Computed values

compound  system  theory  remark  isotropic ²⁷Al hyperfine coupling a [MHz]  axial ²⁷Al hyperfine coupling b (A∥ = a + 2b) [MHz]
2H-AlN  Al-site Ir, charge 0, spin 1, about C3v symmetry, nucleus: Al with 4 N at 1.88 to 1.91 Å, 3.21 Å from the atom with the most spin, mean of 3 alike  HSE06  the isotropic part lacks core polarization  5.69  0.57